{"compound": "Ca6Ag2AuN", "space_group": "P21/c", "method": "r2SCAN", "electron occupation of the 4d subshell per silver atom": 9.9, "band center ε_4d − EF of occupied Ag states [eV]": -4.96, "electron occupation of the 5d subshell per gold atom": 9.9, "band center ε_5d − EF of occupied Au states [eV]": -4.86, "electron occupation of the 2p subshell per nitrogen atom": 4.9, "band center ε_2p − EF of occupied N states [eV]": -2.51}
{"compound": "Sr4Pt2Ga3", "space_group": "C2/m, #12", "method": "r2SCAN", "interband ε2 at 3 eV": 5.7, "interband ε2 at 5 eV": 4.8}
{"compound": "Zr2ZnN", "space_group": "R-3m, #166", "method": "r2SCAN", "worst-axis ρ0λ [×10⁻¹⁶ Ω m²]": 21.3}
{"compound": "Pd5PtSb2", "space_group": "Pbam", "method": "r2SCAN", "palladium 4d density of states at the Fermi energy per eV per palladium atom": 0.65, "platinum 5d density of states at the Fermi energy per eV per platinum atom": 0.59, "antimony 5s density of states at the Fermi energy per eV per antimony atom": 0.059, "antimony 5p density of states at the Fermi energy per eV per antimony atom": 0.94}
{"compound": "C11H10BrNO2", "space_group": "P21", "method": "r2SCAN+rVV10", "energy spacing of the two uppermost valence bands [eV]": 0.00}
{"compound": "Ni2RuPt3", "space_group": "Cmmm, #65", "method": "r2SCAN", "magnetisation μ0M [T]": 0.46, "P(EF) [%]": -15}
{"compound": "Ba2CoIrGa6", "space_group": "R-3m, #166", "method": "r2SCAN", "real part of the dielectric function at 633 nm": 5.8, "imaginary dielectric function ε2(633 nm)": 18}
{"compound": "Lu2BiGaS6", "space_group": "P2_1/m, #11", "method": "r2SCAN+rVV10", "Ga quadrupolar coupling constant CQ (absolute value) [MHz]": 16.3, "position of the highest-frequency peak in the gallium NQR spectrum [MHz]": 8.92}
{"compound": "CdInSnBr5", "space_group": "C2/c", "method": "r2SCAN+rVV10", "calculated smallest direct gap including spin–orbit coupling (SOC) [eV]": 2.66}
{"compound": "Sr2AgCuF8", "space_group": "P-1, #2", "method": "r2SCAN shifted to the HSE06 gap", "refractive index n at 46° from [010] (λ = 589 nm)": 1.47, "n (λ = 589 nm, E at 45° to a)": 1.58, "refractive index n at 44° from [010] (λ = 589 nm)": 1.61}
{"compound": "Ti3Ta2NbC6", "space_group": "C2/m, #12", "method": "r2SCAN", "unscreened plasma energy of the conduction electrons [eV]": 5.90, "minimum unscreened plasma energy over polarizations [eV]": 5.64, "ħω of the lowest plasmon [eV]": 11.51, "absorptance averaged over the solar spectrum in the opaque limit [%]": 47, "T_vis of a 10 nm film [%]": 45, "energy width ΔE of the hyperbolic window [eV]": 0.00}
{"compound": "Ag2CuSbSe4", "space_group": "I-42m, #121", "method": "r2SCAN+rVV10", "K/G": 4.11, "longitudinal wave velocity [km/s]": 3.58, "transverse sound velocity [km/s]": 1.53, "average sound velocity [km/s]": 1.73, "ΘD [K]": 176, "minimum lattice thermal conductivity κ_min [W/(m K)]": 0.43}
{"compound": "Sr2RhHfO6", "space_group": "Fm-3m", "method": "r2SCAN", "strontium 4d density of states at the Fermi energy per eV per strontium atom": 0.046, "rhodium 4d density of states at the Fermi energy per eV per rhodium atom": 1.79, "hafnium 5d density of states at the Fermi energy per eV per hafnium atom": 0.023, "oxygen 2p density of states at the Fermi energy per eV per oxygen atom": 0.22}
{"compound": "Rb2HfH6", "space_group": "Ama2, #40", "method": "r2SCAN shifted to the HSE06 gap", "direct absorption onset at α = 1 μm⁻¹ [eV]": 4.30, "calculated absorption onset relative to the band gap [eV]": 0.25, "direct absorption onset at α = 10 μm⁻¹ [eV]": 4.55, "absorption coefficient at 589 nm from direct transitions [per μm]": 0.00, "ideal PCE at 0.5 μm absorber thickness (direct transitions only) [%]": 0.0}
{"compound": "Sc2PtAl", "space_group": "Pmm2, #25", "method": "r2SCAN", "D(EF) with spin-orbit interaction [per eV per atom]": 0.36, "E_coh with spin-orbit coupling [eV per atom]": 5.08}
{"compound": "Ti5Ru4Ag", "space_group": "P4/mmm, #123", "method": "r2SCAN", "interband ε2 at 0.5 eV": 55, "interband ε2 at 0.75 eV": 32, "interband ε2 at 1 eV": 25, "interband ε2 at 1.25 eV": 25, "interband ε2 at 1.5 eV": 24, "interband ε2 at 2 eV": 30}